With r2SCAN+rVV10, we obtain for BaAuTeF (P4/nmm) a me* (∥ ab) of 0.26 m0 and a c-axis electron effective mass of 2.5 m0. Calculations on Tl2MnGaSe4 (I-4, No. 82) with r2SCAN+rVV10 yield a me* (∥ ab) of 1.9 m0 and a c-axis electron effective mass of 7.1 m0. With r2SCAN+U, we obtain for Mg7FeSi4O16 (P-1, No. 2) an electron effective mass at 4° from the normal to the ac plane of 9.3 m0 and an electron m* at 4° relative to the a axis of 16 m0. With r2SCAN meta-GGA, we obtain for Mg2Sc3TiS8 (R-3m, No. 166) a me* (∥ ab) of 0.91 m0 and a c-axis electron effective mass of 0.61 m0. With r2SCAN+rVV10, we obtain for Na3DyBi2Se6 (C2/m, No. 12) a me* along b of 0.33 m0, an effective electron mass in the a direction of 0.34 m0 and an electron effective mass perpendicular to the ab plane of 9.1 m0. With r2SCAN meta-GGA, we obtain for TlSb(AsO4)2 (P-3, No. 147) a me* (∥ ab) of 0.66 m0 and a c-axis electron effective mass of 2.3 m0. With r2SCAN+rVV10, we obtain for RuOClF (Imm2, No. 44) a me* along b of 0.19 m0, an effective electron mass in the a direction of 11 m0 and a c-axis electron effective mass of 31 m0. With r2SCAN meta-GGA, we obtain for Cs2Li2B2P4O15 (P-1) an electron effective mass along a direction 20° from [111] of 0.51 m0, an electron effective mass along a direction 26° from [10−1] of 0.54 m0 and an electron effective mass along a direction 26° from [1−10] of 0.57 m0. With r2SCAN meta-GGA, we obtain for Li8OsO6 (P-1, No. 2) an electron effective mass in a direction tilted 5 degrees from the c axis of 8.4 m0 and an electron effective mass at 6° from the b axis of 26 m0. With r2SCAN+rVV10, we obtain for Ca3PbTe4 (Pmmm, No. 47) a me* along b of 0.059 m0, an effective electron mass in the a direction of 2.4 m0 and a c-axis electron effective mass of 11 m0. With r2SCAN+U+rVV10, we obtain for C12H18Co3N4O18 (P-1, No. 2) an electron effective mass along a direction 9° from [111] of 4.2 m0 and an electron effective mass along a direction 9° from [1−1−1] of 9.8 m0. Calculations on BaSrHgAs2 (Cmc21) with r2SCAN+rVV10 yield a c-axis electron effective mass of 0.14 m0, a me* along b of 0.15 m0 and an effective electron mass in the a direction of 0.17 m0. Calculations on AgFe2Cl6 (C2, No. 5) with r2SCAN+U+rVV10 yield an electron effective mass along a direction 23° from [101] of 19 m0 and a me* along b of 49 m0. In experiments on GaSe (phase not stated), the electron mass is 0.5 m_e (in the basal plane, indirect-gap conduction band minimum) and the electron mass is 1.6 m_e (along c, indirect-gap conduction band minimum). With r2SCAN+rVV10, we obtain for gamma′-GaSe a me* (∥ ab) of 0.15 m0 and a c-axis electron effective mass of 0.17 m0. With r2SCAN+U+rVV10, we obtain for Hg3CrO2F6 (C2/m, No. 12) a me* (20° from a*) of 25 m0 and a me* along b of 28 m0. Calculations on Ca3Ga2N4 (C2/c, No. 15) with r2SCAN meta-GGA yield an electron effective mass in a direction tilted 14 degrees from the c axis of 0.25 m0, a me* along b of 0.27 m0 and a me* (14° from a*) of 0.35 m0. With r2SCAN meta-GGA, we obtain for Sr6ZnTc2O12 (C2/m, No. 12) a me* along b of 1.1 m0 and an effective electron mass in the a direction of 1.6 m0. Calculations on C15H8Cl4N2O (P-1) with r2SCAN+rVV10 yield an electron m* at 6° relative to the a axis of 6.9 m0 and an electron effective mass at 13° from the b axis of 22 m0. Calculations on Li2BaGeTeSe3 (Cm) with r2SCAN+rVV10 yield an electron m* at 4° relative to the a axis of 0.33 m0, a me* along b of 0.42 m0 and a conduction-band effective mass at 4° from the normal to the (001) plane of 0.43 m0. With r2SCAN+U, we obtain for MnP4O11 (P-1, No. 2) an electron effective mass along a direction 15° from [1−10] of 0.54 m0, an electron effective mass along a direction 14° from [110] of 0.55 m0 and a conduction-band effective mass at 13° from the normal to the (001) plane of 0.56 m0. Calculations on LiCrV(PO4)2(OH)2 (P1, No. 1) with r2SCAN+U yield a me* along b of 0.96 m0. With r2SCAN meta-GGA, we obtain for SrFeOSe (Cmc2_1, No. 36) an effective electron mass in the a direction of 0.92 m0, a c-axis electron effective mass of 1.2 m0 and a me* along b of 2.0 m0. Calculations on Na4PtIn3O8 (C2/m) with r2SCAN meta-GGA yield an electron m* at 8° relative to the a axis of 0.87 m0, a me* along b of 1.4 m0 and a conduction-band effective mass at 8° from the normal to the (001) plane of 1.8 m0. Calculations on C5H3BrO2 (P2_1/c, No. 14) with r2SCAN+rVV10 yield an effective electron mass in the a direction of 1.8 m0 and a me* along b of 2.6 m0. With r2SCAN meta-GGA, we obtain for K3MnH5 (I4/mcm) a me* (∥ ab) of 4.7 m0 and a c-axis electron effective mass of 3.7 m0. With r2SCAN meta-GGA, we obtain for AuInGeS3 (Cmcm, No. 63) an effective electron mass in the a direction of 0.21 m0, a me* along b of 0.32 m0 and a c-axis electron effective mass of 0.56 m0. Calculations on FrNiI3 (P6_3/mmc, No. 194) with r2SCAN+U+rVV10 yield a me* (∥ ab) of 3.6 m0 and a c-axis electron effective mass of 9.6 m0. With r2SCAN+rVV10, we obtain for CsSiHTeSe (Cm, No. 8) a me* along b of 0.12 m0, an electron effective mass in a direction tilted 4 degrees from the c axis of 0.87 m0 and a me* (4° from a*) of 12 m0. Calculations on PtAuTeO6 (C2/c, No. 15) with r2SCAN meta-GGA yield an electron effective mass along a direction 12° from [101] of 1.0 m0, an electron effective mass along a direction 22° from [10−1] of 2.0 m0 and a me* along b of 4.0 m0. Calculations on ordered In1.5Al0.5F3 (Fmmm, No. 69) with r2SCAN meta-GGA yield an effective electron mass in the a direction of 0.17 m0, a c-axis electron effective mass of 1.5 m0 and a me* along b of 2.0 m0. Calculations on RbLi2TeI (I4mm, No. 107) with r2SCAN+rVV10 yield a me* (∥ ab) of 0.33 m0 and a c-axis electron effective mass of 0.43 m0. With r2SCAN+rVV10, we obtain for BaCuCmSe3 (Cmcm, No. 63) an effective electron mass in the a direction of 0.39 m0, a me* along b of 0.81 m0 and a c-axis electron effective mass of 0.92 m0.